Computed values

According to HISS, vanadium at the Cr position in TiCr [P63/mmc, No. 194] (site fraction 1/18) (remark: doubtful: the cell isn't fully relaxed) has a density of states N(E) averaged over approximately EF ± 0.4 eV of 0.737 states/eV per atom. According to hybrid DFT (HSE06), the (10-10) surface of AuAg2In [P-3m1] (13.1 Å film) has an E_vac − EF of 4.20 eV. According to hybrid DFT (HSE06), In3Ga2Sn2 [C2/m] (remark: doubtful: it includes the strain energy of another functional's geometry) has a ΔEf of 0.08 eV/atom. According to DFT (r2SCAN), Co at the Fe position (site 1 of 5) in Fe11Si [C2/m, No. 12] (site fraction 1/33) has a substitution energy of -0.34 eV. According to PET-OMAD-S (machine-learned potential), Ca6HfSe2S6 [Fm-3m, No. 225] has a mixing enthalpy with respect to Fm-3m Ca6HfS8 and Fm-3m Ca6HfSe8 of 11.52 meV per atom, a ν_VRH of 0.248, a polycrystalline longitudinal elastic wave velocity vl of 5.138 km/s, a speed of sound (shear waves, polycrystal) of 2.973 km/s and a Debye temperature ΘD from the average sound velocity of 339.5 K. At the HISS level, the (11-20) surface of Pt3Ag [R-3m, No. 166] (film thickness 6.9 Å) shows a calculated energy band gap of 0.00 eV. At the DFT (r2SCAN) level, the (110) surface of NbRu3Co2Al4 [P4mm, No. 99] (film thickness 6.4 Å) (remark: doubtful) shows a density of states N(E) averaged over approximately EF ± 0.2 eV of 0.703 states/eV per atom. According to hybrid DFT (HSE06), the (10-10) surface of YPd2Si [P63/mmc, No. 194] (film thickness 14.7 Å) has a calculated energy band gap of 0.00 eV. According to DFT-LDA, Ge at the Ga position (site 2 of 6) in Ga3AlP3Sb [P3m1, No. 156] (site fraction 1/18) has a calculated HOMO-LUMO energy gap ΔEHL of 0.000 eV. According to hybrid DFT (HSE06), a neutral O interstitial in CaAg2Si2 [I4/mmm, No. 139] (pure-element reservoirs, 25-atom supercell) (remark: doubtful: it includes the strain energy of another functional's geometry) has an energy of formation of -2.00 eV. According to hybrid DFT (HSE06), Ga at the Si position (next to 5 Ni, 2 Pd and 2 Pt) in PtPd2Ni5Si4 [Pm, No. 6] (site fraction 1/8) has a substitution energy of 0.31 eV. According to hybrid DFT (HSE06), Fe4IrCoSi2 [P-4m2, No. 115] has a density of states N(E) averaged over approximately EF ± 0.4 eV of 0.232 states/eV per atom, a spin polarization ratio near the Fermi energy of 23.91 % and a highest spin magnetic moment among all atomic sites of 3.185 μ_B. At the r²SCAN+rVV10 level, Ti2RuCoSi2 [Pmn21] shows a calculated energy band gap of 0.00 eV. At the HISS level, In substituting for Si in SiBiSe3 [R-3] (1 in 6) shows a calculated largest spacing between adjacent energy levels near the Fermi level of 0.722 eV, a calculated HOMO-LUMO energy gap ΔEHL of 0.000 eV and a highest spin magnetic moment among all atomic sites of 0.112 μ_B. According to N12, a neutral vacant Ni site (site 2 of 3) in Ca2Ni3P4 [P-4m2, No. 115] (cell size N_atoms = 36) has a density of states N(E) averaged over approximately EF ± 0.4 eV of 0.487 states/eV per atom. At the DFT (r2SCAN) level, the (001) surface of KHgS [C2/m, No. 12] (film thickness 14.2 Å) shows a valence band maximum below the vacuum level of 3.19 eV.